Simulation summary

Crystal	Space group	System	Functional	Remark	Result
substitutional Pd at the Ni site 3.3 Å below the Ni/Si-terminated NiSi(010) surface	-	lattice parameters b < a < c	RPBE on rescaled rev-vdW-DF2 geometries	the same calculation in rev-vdW-DF2 missed its lab check on pure metals	substitution energy (Pd taken from solid Pd, Ni returned to ferromagnetic solid Ni) 0.20 eV; segregation energy (from the like site 5.0 Å deep, negative if this site is favored) -0.01 eV
the reaction SiI4* → SiI3* + I* on Mo/Si-terminated tetragonal MoSi2(110)	-	-	harmonic transition-state theory on RPBE//rev-vdW-DF2	the barrier may be too low, as DFT didn't follow the whole path	log10 of the forward rate constant in s⁻¹ (200 °C) 9.5; log10 of the forward rate constant in s⁻¹ (300 °C) 10.0; log10 of the forward rate constant in s⁻¹ (400 °C) 10.4; log10 of the backward rate constant in s⁻¹ (300 °C, per site at unit coverages) 2.3; log10 of the reaction probability per collision from the gas (300 °C) 0.0
amorphous InGaZnO4 of low density (5.53 g/cm³)	-	In atom (bonded to 6 O; 3.41 Å from the defect) at an O vacancy with one H 2.7 Å away (charge -1; as H on metal; the missing O was bonded to 1 Ga and 2 Zn; the metals nearest to the vacant site are Ga at 1.4 Å, Zn at 1.8 Å, Ga at 2.9 Å, Zn at 3.4 Å and Ga at 3.7 Å)	HSE06 on r2SCAN geometries	such values missed their lab check, which had only other elements; a learned potential made the glass; metals trap two of the electrons, and in HSE06 such forms are almost never as stable as charge +1	quadrupole coupling C_Q of ¹¹⁵In 146 MHz
3C-SiC	F-43m	Mg on Si's site, 3C polytype, charge 0, spin 1, about C3v symmetry, nucleus: C with 4 Si at 1.88 to 1.89 Å, 2.92 Å from the atom with the most spin, mean of 3 alike	r2SCAN on HSE06 geometries	in a test radical the isotropic part was over 25% off the all-electron value	isotropic ¹³C hyperfine coupling a 4.75 MHz; axial ¹³C hyperfine coupling b (A∥ = a + 2b) 2.24 MHz
amorphous InGaZnO_x (In/Ga/Zn molar ratio 2/3/1)	-	Ga atom (bonded to 4 O; to 5 O without the defect; 2.10 Å from the defect) at an O vacancy (charge +2; the missing O was bonded to 2 In and 2 Ga; nearest metals Ga at 2.1 Å, In at 2.3 Å, Ga at 2.4 Å, In at 2.7 Å and Ga at 3.3 Å)	DFT-r2SCAN	not checked against measurements; a learned potential made the glass; without the cell's charged background, about 0.2 eV higher per unit of positive charge; with the core hole its sign may differ	initial-state Ga 1s binding-energy shift (relative to its element's mean in the defect-free film) 0.87 eV; initial-state Ga 1s binding-energy shift (relative to the same atom without the defect) 0.47 eV
alpha-alumina	-	fluorine–hydrogen defect pair (F_O–Hᵢ), spin magnetic moments of 0 and 1 μB in charge states +2 and +1, respectively, metastable in charge state +2	HISS	one charge is never the lowest (negative U); the pair isn't bound at some charges; this method missed its lab check	transition level above valence band (+2/+1) 6.43 eV; transition level below conduction band (+2/+1) 3.01 eV
zinc-blende gallium arsenide	-	arsenic-site fluorine, defect charge +2, point group C2v	DFT-r2SCAN	-	mean distance from F to 2 Ga neighbours (for the defect's F, 64-site cell, one k-point) 2.063 Å; net spin moment 0 μB
initially clean Al(110) with 4.4 F atoms added per nm²	-	recoil ejection of AlF2 from the surface, recoil group: whole AlF₂, direction: outward normal, Al-F bonds to surface: 2, depth of group's Al below highest atom: 1.43 Å, cell: 0.90 nm², temperature: 0 K	DFT-r2SCAN	this method missed its lab check on differences between elements' cohesive energies	frozen-atom removal energy (to take neutral AlF2 far away with every atom frozen) 4.45 eV
amorphous Ga-Zn oxide (Ga:Zn = 5:1)	-	O atom (bonded to 2 Ga and 1 Zn at 1.81 to 2.08 Å), defect-free, quenched sample 6	r2SCAN with semicore states	such values missed their lab check; a learned potential made the glass	quadrupole coupling C_Q of ¹⁷O 4.66 MHz
tetragonal SrTiO3	I4/mcm	Al on Ti's site next to interstitial H, charge +1, spin 1/2, about C1 symmetry	DD-PBE0 on HSE06 geometries	some of the distortion may be the host's own	net spin on all the Al atoms -0.01 electrons; net spin on all the H atoms 0.00 electrons; net spin on all the O atoms 1.05 electrons; net spin on all the Sr atoms -0.01 electrons; net spin on all the Ti atoms -0.02 electrons
AlN(101̄0) with one NH₂ adsorbed at each top-layer Al site and one H at each top-layer N site	-	surface N atom (bonded to 2 H and Al, and to Al of the adsorbate; donating 2 H bonds to N; 0.2 Å above the adsorbate-free surface's top heavy atom) beside intact adsorbed AlMe2Cl, θ = 1.08 nm⁻²	r2SCAN ΔSCF on r2SCAN+rVV10 geometries	its lab check passed, but had no case like this	core-level N 1s binding energy (from the vacuum level of the adsorbate-free surface, calibrated to one measured line) 402.67 eV; core-level N 1s binding-energy shift (relative to the substrate's own line) 1.80 eV; initial-state part of the N 1s shift (relative to the substrate's own line) 0.90 eV; final-state (screening) part of the N 1s shift (relative to the substrate's own line) 0.90 eV
amorphous InGaZnO_x (In/Ga/Zn molar ratio 3/2/1)	-	O atom (bonded to 1 In and 2 Ga; 2.74 Å from the defect) at an O vacancy holding one H (charge +1; as H on metal; the missing O was bonded to 2 In and 2 Ga; nearest metals Ga at 1.8 Å, Ga at 2.1 Å, In at 2.5 Å, In at 2.6 Å and In at 3.6 Å)	HSE06 on r2SCAN geometries	such values missed their lab check; a learned potential made the glass	quadrupole coupling C_Q of ¹⁷O 5.25 MHz
initially bare Si(111), with adatoms and rest atoms (2×2), then modified (added H: 2.6 per nm²)	-	recoil ejection of SiH from the surface, entire SiH fragment knocked perpendicularly away from the surface, initially held by 3 Si–Si bonds with its Si atom 2.86 Å lower than the highest atom, lateral cell area 1.54 nm², 0 K	r2SCAN+rVV10 on r2SCAN geometries	the same calculation in r2SCAN missed its lab check on differences between elements' cohesive energies	frozen-atom removal energy (to take neutral SiH far away with every atom frozen) 7.16 eV
the reaction HCOOH* → CHOH* + O* on Ru(0001) precovered with 2.0 CH2CHCHCH2 per nm²	-	1.02 nm² cell	harmonic transition-state theory on optB88-vdW//rev-vdW-DF2	the same calculation in rev-vdW-DF2 missed its lab check on clean surfaces' barriers; an adsorbed state may be short-lived	log10 of the backward rate constant in s⁻¹ (300 °C, per site at unit coverages) 3.1
clean Pt(111)	-	Si atom (in C3H9Si; bonded to 3 C, and to Pt of the surface) of reacted SiHMe3 (split into C3H9Si (on Pt) and H (on Pt)), θ = 0.94 nm⁻²	r2SCAN on r2SCAN+rVV10 geometries	other products may be lower	Bader charge of Si (ground state) 2.63 e; Bader charge of Si (with the core hole, counting its charge) 1.55 e; adsorbate's gain of Bader electrons with the core hole (which overstates the charge transfer) 0.99
acetylacetone (enol) adsorbed on fluorinated monoclinic ZrO2(001), with 7.5 bridging F per nm²	-	coverage 0.93 per nm², intact	rev-vdW-DF2//r2SCAN+rVV10	not checked against measurements	adsorption energy (negative if bound) -1.24 eV